{"compound": "Zr3Ru3Ge2Si", "space_group": "P-62m", "method": "HSE", "computed energy band gap [eV]": 0.0}
{"compound": "CrB4", "space_group": "Pnnm", "system": "(001) surface, 8.5 Å film", "method": "PBEsol+DMFT", "computed energy band gap [eV]": 0.0}